Simulation summary

amorphous In-Ga oxide (In:Ga = 2:1), O atom (bonded to 1 In and 2 Ga; 2.79 Å from the defect) at interstitial H (charge -1; as H on metal; nearest metals In at 1.8 Å, In at 2.0 Å, Ga at 2.4 Å, Ga at 3.3 Å and Ga at 3.6 Å); r2SCAN meta-GGA (remark: such values missed their lab check; a learned potential made the glass; usually not the lowest form at this charge; the sign means little, as η is near 1); C_Q(¹⁷O): -3.63 MHz; EFG asymmetry parameter η: 0.93
amorphous Ga-Zn oxide (Ga:Zn = 2:1), O atom (bonded to 2 Ga and 1 Zn; 3.07 Å from the defect) at interstitial H (charge -1; as a hydroxyl; nearest metals Ga at 2.2 Å, Ga at 2.2 Å, Zn at 2.4 Å, Ga at 2.9 Å and Ga at 3.1 Å); LAK on r²SCAN geometries (remark: such values missed their lab check; a learned potential made the glass; metals trap two of the electrons); C_Q(¹⁷O): 5.53 MHz
amorphous InGaZnO_x (In/Ga/Zn molar ratio 1/4/1), O atom (bonded to 2 Ga and 2 Zn; 3.05 Å from the defect) at interstitial H (charge -1; as a hydroxyl; nearest metals Ga at 2.4 Å, Ga at 2.6 Å, Zn at 2.7 Å, Ga at 2.8 Å and In at 3.0 Å); LAK on r²SCAN geometries (remark: such values missed their lab check; a learned potential made the glass; it may ionize in a larger cell; metals trap two of the electrons, and in HSE06 such forms are almost never as stable as charge +1); C_Q(¹⁷O): 1.36 MHz
amorphous In-Ga oxide (In:Ga = 1:1), O atom (bonded to 2 In and 2 Ga; 2.72 Å from the defect) at an O vacancy (charge +2; the missing O was bonded to 3 In; nearest metals In at 2.7 Å, In at 2.7 Å, Ga at 2.8 Å, In at 2.9 Å and In at 3.2 Å); HSE06 on r²SCAN geometries (remark: such values missed their lab check; a learned potential made the glass); C_Q(¹⁷O): 3.27 MHz
amorphous oxide of In and Zn in the atomic ratio 2:1, O atom (bonded to 2 In and 2 Zn at 1.97 to 2.18 Å), defect-free, quenched sample 8; HSE06 on r²SCAN geometries (remark: such values missed their lab check; a learned potential made the glass); C_Q(¹⁷O): 1.70 MHz
amorphous InGaZnO_x (In/Ga/Zn molar ratio 2/1/3), O atom (bonded to 3 In at 2.08 to 2.14 Å), defect-free, quenched sample 4; r2SCAN meta-GGA (remark: such values missed their lab check; a learned potential made the glass); C_Q(¹⁷O): 5.34 MHz; EFG asymmetry parameter η: 0.62
amorphous oxide of In and Zn in the atomic ratio 1:1, O atom (bonded to 1 In and 2 Zn; 1.90 Å from the defect) at interstitial H (charge +1; as a hydroxyl; nearest metals Zn at 2.3 Å, Zn at 2.3 Å, Zn at 2.6 Å, Zn at 2.9 Å and In at 3.0 Å); LAK on r²SCAN geometries (remark: such values missed their lab check; a learned potential made the glass); C_Q(¹⁷O): 4.01 MHz
glassy In₂O₃, O atom (bonded to 3 In; to 4 In without the defect; 3.58 Å from the defect) at an O vacancy with one H 3.8 Å away (charge -1; as H on metal; the missing O was bonded to 3 In; the metals nearest to the vacant site are In at 1.8 Å, In at 1.9 Å, In at 2.2 Å, In at 3.5 Å and In at 3.5 Å); HSE06 on r²SCAN geometries (remark: such values missed their lab check; a learned potential made the glass; it may ionize in a larger cell; metals trap two of the electrons, and in HSE06 such forms are almost never as stable as charge +1); C_Q(¹⁷O): 3.78 MHz
amorphous In-Ga oxide (In:Ga = 3:1), O atom (of a hydroxyl; neighbours Ga at 1.99 Å (which has 6 O), In at 2.13 Å (4 O); H at 0.987 Å; 0.99 Å from the defect) at interstitial H (charge -1; as a hydroxyl; nearest metals Ga at 2.7 Å, Ga at 2.7 Å, In at 2.8 Å, In at 2.8 Å and Ga at 3.2 Å); LAK on r²SCAN geometries (remark: such values missed their lab check; a learned potential made the glass; metals trap two of the electrons, and in HSE06 such forms are almost never as stable as charge +1; includes a lasting rearrangement of the glass); C_Q(¹⁷O): 5.16 MHz; EFG asymmetry parameter η: 0.66
amorphous oxide of In and Zn in the atomic ratio 5:1, O atom (bonded to 3 In and 1 Zn; 2.88 Å from the defect) at an O vacancy holding one H (charge +1; as H on metal; the missing O was bonded to 1 In and 2 Zn; nearest metals Zn at 1.8 Å, Zn at 1.9 Å, In at 2.0 Å, In at 3.2 Å and In at 3.7 Å); r2SCAN meta-GGA (remark: such values missed their lab check; a learned potential made the glass); C_Q(¹⁷O): -1.87 MHz; EFG asymmetry parameter η: 0.89
amorphous oxide of In and Ga in the atomic ratio 1:2, O atom (bonded to 1 In and 2 Ga; 3.34 Å from the defect) at interstitial H (charge -1; as H on metal; nearest metals Ga at 1.5 Å, Ga at 2.5 Å, Ga at 3.0 Å, Ga at 3.1 Å and Ga at 3.3 Å); r2SCAN meta-GGA (remark: such values missed their lab check; a learned potential made the glass; usually not the lowest form at this charge); C_Q(¹⁷O): 5.42 MHz; EFG asymmetry parameter η: 0.73
amorphous oxide of In and Zn in the atomic ratio 1:3, O atom (bonded to 2 In and 2 Zn; 2.61 Å from the defect) at interstitial H (charge -1; as a hydroxyl; nearest metals Zn at 2.4 Å, Zn at 2.7 Å, Zn at 2.7 Å, In at 2.8 Å and In at 2.9 Å); r2SCAN meta-GGA (remark: such values missed their lab check; a learned potential made the glass; it may ionize in a larger cell; metals trap two of the electrons, and in HSE06 such forms are almost never as stable as charge +1; includes a lasting rearrangement of the glass); C_Q(¹⁷O): 2.76 MHz; EFG asymmetry parameter η: 0.35
amorphous oxide of Ga and Zn in the atomic ratio 1:1, O atom (bonded to 2 Ga and 2 Zn; 3.02 Å from the defect) at an O vacancy (charge +2; the missing O was bonded to 4 Zn; nearest metals Zn at 2.3 Å, Zn at 2.5 Å, Zn at 2.7 Å, Zn at 2.7 Å and Ga at 3.3 Å); r2SCAN meta-GGA (remark: such values missed their lab check; a learned potential made the glass); C_Q(¹⁷O): 2.64 MHz; EFG asymmetry parameter η: 0.45
amorphous InGaZnO_x (In/Ga/Zn molar ratio 5/1/3), O atom (bonded to 1 Ga and 3 Zn; 3.16 Å from the defect) at an O vacancy holding one H (charge -1; as H on metal; the missing O was bonded to 2 In and 2 Zn; nearest metals Zn at 1.7 Å, Zn at 2.0 Å, In at 2.3 Å, In at 2.4 Å and Ga at 3.5 Å); r2SCAN meta-GGA (remark: such values missed their lab check; a learned potential made the glass; it may ionize in a larger cell; metals trap two of the electrons, and in HSE06 such forms are almost never as stable as charge +1); C_Q(¹⁷O): 3.40 MHz; EFG asymmetry parameter η: 0.52
amorphous InGaZnO4 (cooled at 3 K/ps), O atom (bonded to 2 In and 1 Zn; 2.94 Å from the defect) at an O vacancy with one H 2.4 Å away (charge -1; as H on metal; the missing O was bonded to 2 Ga and 1 Zn; the metals nearest to the vacant site are Zn at 1.4 Å, Ga at 1.4 Å, Ga at 2.0 Å, Zn at 3.4 Å and Zn at 3.7 Å); HSE06 on r²SCAN geometries (remark: such values missed their lab check; a learned potential made the glass; it may ionize in a larger cell; metals trap two of the electrons, and in HSE06 such forms are almost never as stable as charge +1); C_Q(¹⁷O): 6.21 MHz
amorphous InGaZnO_x (In/Ga/Zn molar ratio 1/1/4), O atom (bonded to 1 Ga and 3 Zn at 1.84 to 2.48 Å), defect-free, quenched sample 6; HSE06 on r²SCAN geometries (remark: such values missed their lab check; a learned potential made the glass; the sign means little, as η is near 1); C_Q(¹⁷O): 3.48 MHz
amorphous In-Zn oxide (In:Zn = 1:5), O atom (bonded to 2 In and 2 Zn; 3.99 Å from the defect) at interstitial H (charge -1; as H on metal; nearest metals In at 1.8 Å, Zn at 1.8 Å, Zn at 2.8 Å, Zn at 2.9 Å and Zn at 3.0 Å); LAK on r²SCAN geometries (remark: such values missed their lab check; a learned potential made the glass; usually not the lowest form at this charge); C_Q(¹⁷O): -2.18 MHz
amorphous oxide of In and Zn in the atomic ratio 1:2, O atom (bonded to 2 In and 2 Zn at 1.93 to 2.23 Å) (the higher in coupling of 2 such), defect-free, quenched sample 7; HSE06 on r²SCAN geometries (remark: such values missed their lab check; a learned potential made the glass; the sign means little, as η is near 1); C_Q(¹⁷O): 3.22 MHz
amorphous InGaZnO_x (In/Ga/Zn molar ratio 1/2/1), O atom (bonded to 1 In, 2 Ga and 1 Zn; 2.97 Å from the defect) at an O vacancy (charge +2; the missing O was bonded to 1 In, 1 Ga and 1 Zn; nearest metals Zn at 2.4 Å, Ga at 2.8 Å, In at 2.9 Å, Ga at 3.1 Å and Ga at 3.2 Å); LAK on r²SCAN geometries (remark: such values missed their lab check; a learned potential made the glass; the sign means little, as η is near 1); C_Q(¹⁷O): -2.38 MHz
amorphous In-Ga-Zn oxide (In:Ga:Zn = 3:2:1), O atom (bonded to 1 In, 2 Ga and 1 Zn at 1.86 to 2.32 Å), defect-free, quenched sample 5; HSE06 on r²SCAN geometries (remark: such values missed their lab check; a learned potential made the glass); C_Q(¹⁷O): -3.33 MHz
amorphous oxide of Ga and Zn in the atomic ratio 1:2, O atom (bonded to 3 Zn at 1.83 to 1.97 Å), defect-free, quenched sample 4; r2SCAN meta-GGA (remark: such values missed their lab check; a learned potential made the glass); C_Q(¹⁷O): 5.18 MHz; EFG asymmetry parameter η: 0.88
amorphous oxide of Ga and Zn in the atomic ratio 1:5, O atom (neighbours Zn at 1.79 Å (which has 3 O), Zn at 1.91 Å (4 O), Zn at 1.91 Å (4 O); 3.02 Å from the defect) at an O vacancy (charge 0; the missing O was bonded to 1 Ga and 2 Zn; nearest metals Ga at 1.5 Å, Zn at 1.5 Å, Zn at 2.2 Å, Zn at 3.2 Å and Zn at 3.6 Å); r2SCAN meta-GGA (remark: such values missed their lab check; a learned potential made the glass); C_Q(¹⁷O): 3.62 MHz; EFG asymmetry parameter η: 0.82
amorphous In-Ga-Zn oxide (In:Ga:Zn = 5:1:6), O atom (bonded to 1 In and 3 Zn; 2.73 Å from the defect) at two interstitial H from a split H2 (charge 0; as one H on metal and a hydroxyl; the metals nearest to either H are Zn at 1.7 Å, Zn at 1.8 Å, In at 2.7 Å, Zn at 2.7 Å and Zn at 2.7 Å); r2SCAN meta-GGA (remark: such values missed their lab check; a learned potential made the glass); C_Q(¹⁷O): -2.56 MHz; EFG asymmetry parameter η: 0.81
amorphous InGaZnO_x (In/Ga/Zn molar ratio 2/3/1), O atom (neighbours Ga at 1.86 Å (which has 4 O), In at 2.04 Å (5 O), In at 2.31 Å (5 O); 1.98 Å from the defect) at an O vacancy (charge +2; the missing O was bonded to 1 In and 2 Ga; nearest metals Ga at 2.2 Å, In at 2.2 Å, Ga at 2.8 Å, Zn at 3.0 Å and In at 3.1 Å); LAK on r²SCAN geometries (remark: such values missed their lab check; a learned potential made the glass); C_Q(¹⁷O): 6.31 MHz; EFG asymmetry parameter η: 0.17